BaLa2MnSe5 (I4/mcm) by r²SCAN+rVV10 → gap slope with pressure -39.0 meV/GPa, calculated gap slope with log volume 2.06 eV, calculated least direct gap slope with log volume 1.95 eV, log moment slope with log volume 0.10, hydrostatic bulk modulus 52.9 GPa
nickel pyrophosphate (C2/m) by r²SCAN+U → gap slope with pressure 24.9 meV/GPa, calculated gap slope with log volume -3.68 eV, calculated least direct gap slope with log volume -3.88 eV, log moment slope with log volume 0.02, hydrostatic bulk modulus 148 GPa
Ag2HgSiO4 (Fmm2) by DFT-r2SCAN → gap slope with pressure 5.9 meV/GPa, calculated gap slope with log volume -0.52 eV, calculated least direct gap slope with log volume -2.32 eV, hydrostatic bulk modulus 88.2 GPa
ilmenite-type zinc metatitanate by DFT-r2SCAN → gap slope with pressure 2.2 meV/GPa, calculated gap slope with log volume -0.43 eV, calculated least direct gap slope with log volume -0.45 eV, hydrostatic bulk modulus 191 GPa
K6Ti2O7 (P21/c) by DFT-r2SCAN → gap slope with pressure 128 meV/GPa, calculated gap slope with log volume -4.67 eV, calculated least direct gap slope with log volume -4.56 eV, hydrostatic bulk modulus 36.4 GPa
Na2WTe4O12 (C2/c) by DFT-r2SCAN → gap slope with pressure -104 meV/GPa, calculated gap slope with log volume 3.80 eV, calculated least direct gap slope with log volume 3.25 eV, hydrostatic bulk modulus 36.4 GPa
Ti2O3F (Pnnm) by r²SCAN+U → gap slope with pressure -10.8 meV/GPa, calculated gap slope with log volume 2.34 eV, calculated least direct gap slope with log volume 1.38 eV, log moment slope with log volume 1.60, hydrostatic bulk modulus 216 GPa
Sn2SF2 (C2/m) by r²SCAN+rVV10 → gap slope with pressure -178 meV/GPa, calculated gap slope with log volume 3.96 eV, calculated least direct gap slope with log volume 3.17 eV, hydrostatic bulk modulus 22.3 GPa